DFT results

Q: What does r²SCAN-L give for In substituting for V in A15 V3Sn in Pm-3n (1 in 24) (remark: doubtful: it includes the strain energy of another functional's geometry)?
A: The ΔE_sub is 0.99 eV.

Q: What does r²SCAN+D3(BJ) give for Se_Ge in LiNbO3-type ZnGeO3 (sublattice concentration 1/8)?
A: The ΔE_sub is 4.88 eV.

Q: What does DFT-HSE06 give for Cl_F (next to 2 Cd) in tetragonal rubidium magnesium cadmium fluoride (Rb2MgCdF6) in #123 (sublattice concentration 1/18)?
A: The ΔE_sub is 2.46 eV.

Q: What does DFT-r2SCAN give for Li_Ni in L12 AlNi3 (sublattice concentration 1/24)?
A: The ΔE_sub is 0.61 eV.

Task: estimate the DFT-PBEsol result for substitutional vanadium on the Ti site in wurtzite-derived TiZnN2 (sublattice concentration 1/8).
Answer: ΔE_sub 1.86 eV

Q: What does DFT-r2SCAN give for Ca_Mg in tetragonal MgNiAu6 intermetallic in #123 (sublattice concentration 1/4)?
A: The ΔE_sub is -0.22 eV.

Q: What does DFT-PBEsol give for Zr_Nb (site 3 of 3) in tetragonal barium niobium oxide (BaNb7O9) in #123 (sublattice concentration 1/14)?
A: The ΔE_sub is -0.87 eV.

Q: What does PET-OMat-S (machine-learned potential) give for Te_Bi in orthorhombic Cs2AuBi intermetallic in #63 (sublattice concentration 1/8)?
A: The ΔE_sub is -0.82 eV.

Task: estimate the DFT-PBEsol result for Cl_N in orthorhombic Zr2Hf2CN in #65 (sublattice concentration 1/4).
Answer: ΔE_sub 2.76 eV

Task: estimate the r²SCAN+D3(BJ)-ATM result for Sn_As (site 1 of 2) in rhombohedral Ga5N2As2Sb in #160 (sublattice concentration 1/8).
Answer: ΔE_sub 1.85 eV

Q: What does MACE-MPA-0 (machine-learned potential) give for Li substituting for Pd in Pd2Cu3 in C2/m (1 in 12)?
A: The ΔE_sub is -0.38 eV.

Task: estimate the DFT (LDA) result for S substituting for Sb (site 5 of 6) in InGaSb2 in Pm (1 in 12) (remark: doubtful: it includes the strain energy of another functional's geometry).
Answer: ΔE_sub -0.63 eV